{"compound": "MnS", "space_group": "R-3m", "system": "neutral oxygen interstitial (O_i), manganese-rich, 28 atoms/cell", "method": "DFT-PBE", "remark": "doubtful: it includes the strain energy of another functional's geometry", "formation energy [eV]": 0.66}
{"compound": "ZrTiH4", "space_group": "C2/m", "system": "W substituting for Zr, 1 in 4", "method": "vdW-DF-C09", "density of states within about 0.4 eV of the Fermi level [states/eV per atom]": 0.433}
{"compound": "ordered Hf0.5Zr0.5O2", "space_group": "I41/a", "system": "(110) surface, film 7.1 angstroms in thickness", "method": "DFT-PBE", "ionization potential [eV]": 6.18}
{"compound": "WPI", "space_group": "P63mc", "method": "PBE+D3(BJ)", "lowest optical phonon at the zone centre (negative if imaginary) [cm⁻¹]": 41.55}
{"compound": "GeBiSbTe4", "space_group": "R3m", "system": "two-dimensional (2D) nanosheet, 1 ML", "method": "DFT (LDA)", "remark": "doubtful", "electron affinity [eV]": 4.48}
{"compound": "PtPdSi2", "space_group": "Pmn21", "system": "(100) surface, 7.1 Å film", "method": "DFT-PBEsol", "work function [eV]": 4.88}
{"compound": "NbWS2Se2", "space_group": "P3m1", "method": "GFN1-xTB (tight binding)", "density of states within about 0.4 eV of the Fermi level [states/eV per atom]": 0.538}
{"compound": "SnGeSe2S2", "space_group": "C2", "method": "PBE+D3(BJ)", "remark": "doubtful: it includes the strain energy of another functional's geometry", "energy of mixing from SnGeS4 and SnGeSe4 in the I-4 structure [meV/atom]": 3.534}